DFT results

We ran r2SCAN on the (0001) surface of Fe₆Ga (R-3m, rhombohedral) (11.4 Å slab) and found that its DOS near E_F (about ±0.2 eV) is 0.519 states/eV per atom, its degree of spin polarisation around E_F is -32.82 % and its maximum spin magnetic moment on a single atom is 3.216 Bohr magnetons.